Computed values

- Hf3ZrSe8 (hafnium zirconium selenide) in No. 25: PBE0@PBE computed minimum vertical band gap 1.783 eV